Crystal; Space group; Method; Result
Ni6Si7Ge; Pm; r²SCAN; "calculated density 5.686 g/cm³; mean nearest-neighbor separation 2.312 Å; unit-cell parameter a 6.268 Å; lattice parameter b 3.640 Å; cell length c 8.228 Å; conventional unit cell angle β 104.8 deg"
Mo₂TaNb₃Al₂C₆; Pm, #6; r²SCAN; "calculated density 7.910 g/cm³; mean nearest-neighbor separation 2.126 Å; unit-cell parameter a 5.383 Å; lattice parameter b 3.107 Å; cell length c 9.922 Å; conventional unit cell angle β 100.4 deg"
Ni₂CuS₆; C2/m, #12; r²SCAN+D3(BJ); "calculated density 4.314 g/cm³; mean nearest-neighbor separation 2.140 Å; unit-cell parameter a 8.926 Å; lattice parameter b 3.574 Å; cell length c 9.383 Å; conventional unit cell angle β 106.2 deg"
Fe₃Co₂Ga; C2/m, #12; r²SCAN; "calculated density 8.324 g/cm³; mean nearest-neighbor separation 2.437 Å; unit-cell parameter a 8.605 Å; lattice parameter b 4.022 Å; cell length c 4.992 Å; conventional unit cell angle β 124.9 deg"
AlGaP₂Te₄Se₄; P1, #1; HSE; "calculated density 4.420 g/cm³; mean nearest-neighbor separation 2.337 Å; unit-cell parameter a 6.554 Å; lattice parameter b 6.576 Å; cell length c 8.643 Å; average bond length from Al to its 4 closest atoms 2.527 Å"
ordered CdTe₀.₇₅Se₀.₂₅; Cm, #8; HSE; "calculated density 5.614 g/cm³; mean nearest-neighbor separation 2.756 Å; unit-cell parameter a 16.91 Å; lattice parameter b 4.567 Å; cell length c 7.900 Å; conventional unit cell angle β 117.9 deg"
Ba2Si3Ge; Imm2; GGA-PBEsol; "calculated density 4.704 g/cm³; mean nearest-neighbor separation 2.746 Å; unit-cell parameter a 4.142 Å; lattice parameter b 9.825 Å; cell length c 7.487 Å; average bond length from Si to its 3 closest atoms 2.428 Å"
Sr₂GeAs₂; P2₁/c, #14; r²SCAN; "calculated density 4.723 g/cm³; mean nearest-neighbor separation 2.685 Å; unit-cell parameter a 8.446 Å; lattice parameter b 9.294 Å; cell length c 7.402 Å; conventional unit cell angle β 105.7 deg"